Calculated properties

Co₂Pt₂NiAl(010) slab (C2/m, monoclinic), 7.4 Å thick film by DFT (r2SCAN) → work function 4.84 eV
TaNb₂WC₄(11-20) slab (R3m, rhombohedral), 6.3 Å thick film by HSEsol → work function 4.23 eV
Nb₄CrN₅(100) slab (I4/m, tetragonal), 10.3 Å thick film by DFT (r2SCAN) (remark: doubtful) → work function 3.06 eV
Ta₄Mo, (100)-oriented slab, thickness ≈ 11 Å, indexed as {210} in the underlying cubic cell, Ni substituted for the outermost Ta by vdW-DF2 → work function 4.74 eV
IrPd₃As₈(0001) slab (R-3, rhombohedral), 6.9 Å thick film by r2SCAN+SOC (remark: doubtful: the cells may differ in a second way, such as a distortion that only some of them made, so their differences needn't come from the stated change) → work function 4.92 eV
Ti₂Pd₂Sn(0001) slab (R-3m, rhombohedral), 9.5 Å thick film by vdW-DF (remark: doubtful) → work function 3.26 eV
AuAg₂In(100) slab (I-4m2, tetragonal), 6.3 Å thick film by DFT (r2SCAN) → work function 4.30 eV
W₄Rh₅Zn(101) slab (P4/mmm, tetragonal), 10.9 Å thick film by DFT-PBEsol → work function 4.38 eV
Sc₄GaAlN₂(11-20) slab (P-6m2, hexagonal), 6.4 Å thick film by r2SCAN+SOC → work function 2.90 eV
SrScPd₂Al(100) slab (I-4m2, tetragonal), 8.5 Å thick film by DFT (LDA) → work function 3.53 eV
PdCu4 (C2/m), (010) surface, 5.5 Å film by DFT (LDA) (remark: doubtful) → work function 5.03 eV
TiFe₂Si(110) slab (Fm-3m, cubic), 9.9 Å thick film by BEEF-vdW → work function 4.58 eV
Sc₄AgCu(110) slab (P4/mmm, tetragonal), 4.6 Å thick film by DFT (r2SCAN) → work function 3.22 eV
BaZn2Al5 (Immm), (100) surface, 4.2 Å film by DFT (r2SCAN) → work function 3.91 eV
Hf₂AlB₆, (10-10)-oriented slab, approximately 9 Å in thickness, {11-20}-oriented in the parent hexagonal frame, zirconium in place of the outermost hafnium by DFT (r2SCAN) → work function 3.98 eV
L12 Ni₃In(311) slab, 6.7 Å thick film by HISS (remark: doubtful) → work function 4.29 eV
BaAu₄As₂(100) slab (C2/m, monoclinic), 12.0 Å thick film by DFT (r2SCAN) → work function 3.93 eV
LaAu₄AgGa₂(11-20) slab (R-3m, rhombohedral), 8.9 Å thick film by DFT (r2SCAN) → work function 4.18 eV
TiPd₂Sn, (110)-oriented slab, thickness ≈ 9 Å, Ni substituted for the outermost Pd by MVS → work function 4.46 eV
CaY₃(10-11) slab (P6₃/mmc, hexagonal), 8.5 Å thick film by DFT (r2SCAN) → work function 2.99 eV
Co₂WSi₂(100) slab (I4/mmm, tetragonal), 3.5 Å thick film by PBEsol+SOC (remark: doubtful) → work function 4.77 eV
Sc₆PtCu₅(010) slab (Cmmm, orthorhombic), 13.6 Å thick film by rMS-RPBEl → work function 3.35 eV
MgYPt₄Al₂(11-20) slab (R-3m, rhombohedral), 6.4 Å thick film by r2SCAN+D3(BJ)-ATM → work function 4.23 eV
LaAuCu2 (R3m), (11-20) surface, 8.6 Å film by r2SCAN+rVV10 → work function 3.71 eV
La₂Pd₆Al, (10-10)-oriented slab, film thickness ~10 Å, plane indexed on the ordered lattice, Y replacing the outermost La atoms by mBEEF → work function 3.66 eV
ordered Cd₀.₈Hg₀.₂O(001) slab (I4/m, tetragonal), 9.4 Å thick film by DFT-PBEsol (remark: doubtful) → work function 4.96 eV
KSrBi, (10-10)-oriented slab, thickness: approx. 10 Å by optPBE-vdW → work function 3.69 eV
NbSn₂S₄Se₂ (C2/m, monoclinic), freestanding sheet, 1-layer slab by r2SCAN+D3(BJ) → work function 5.62 eV
Hf2PtSe3Te3, neutral Hf vacancy (next to 3 Se and 3 Te) in a sheet, 27-atom cell by DFT-PBEsol (remark: doubtful) → work function 5.31 eV
WGeAs (C2/m), (010) surface, 9.8 Å film by r2SCAN+SOC → work function 4.88 eV
Mo₂Sb₃(100) slab (C2/m, monoclinic), 11.8 Å thick film by DFT (LDA) → work function 5.03 eV
YAsO (Imm2), (100) surface, 7.8 Å film by DFT-PBEsol → work function 3.18 eV